Simulation summary

With DFT (r2SCAN), we obtain for the (100) surface of CaPdAlSi2 (I-4m2) (8.1 Å film) a work function φ of 4.0 eV.
With PET-OMat-S (machine-learned potential), we obtain for IrMgP (Pnma, no. 62) a volume of 15 Å^3/atom.
Calculations on AgCdAu6Mn (Cm, no. 8) with DFT (LDA) yield a density of states within about 0.4 eV of the Fermi energy of 0.311 states/eV per atom, a spin polarisation near the Fermi level of -12.70 % and a maximum local spin moment of 4.024 μB.
With DFT-PBEsol, we obtain for a (100)-oriented surface of Ag4Sr (I4/mmm, no. 139) (6.4 Å thick film) (remark: doubtful) a density of states within about 0.2 eV of the Fermi energy of 0.412 states/eV per atom.
Calculations on a neutral Ru vacancy in Ru3Te8 (R-3) (33-atom cell) with r2SCAN+rVV10 yield a theoretical HOMO-LUMO energy gap ΔE_HL of 0.000 eV.
Calculations on Sr substituting for Ca in KCaCl3 (Cmcm) (1 in 6) with r2SCAN+D3(BJ) (remark: doubtful: it includes the strain energy of another functional's geometry) yield an energy of substitution of 0.0 eV.
Calculations on LaN2 (C2/c, no. 15) with DFT-PBEsol yield a formation enthalpy of -1.0 eV per atom.
With r2SCAN+D3(BJ), we obtain for Li substituting for Al (site 2 of 3) in MoAl5 (P6322) (10% Li) a density of states within about 0.4 eV of the Fermi energy of 0.472 states/eV per atom.
Calculations on a (001)-oriented surface of BiBO3 (P2_1/c, no. 14) (7.9 Å thick film) with PBEsol+D3(BJ) yield an E_vac − E_VBM of 5.8 eV.
With PET-OMat-S+D3(BJ) (machine-learned potential), we obtain for a Hg_Sb (q = 0) center in Hg2Sb2O7 pyrochlore (vs. pure elements, 44 atoms/cell) a formation energy of 7.4 eV.
Calculations on a (11-20)-oriented surface of SnY2N (R-3m, no. 166) (7.0 Å thick film) with MACE-MPA-0 (machine-learned potential) yield a surface energy γ of 1.0 J/m^2.
Calculations on a Cd_i (q = 0) center in Zn3CdS2Se2 (P-4m2, no. 115) (periodic cell with 32 atoms) with DD-r2SCANH yield a theoretical HOMO-LUMO energy gap ΔE_HL of 1.423 eV.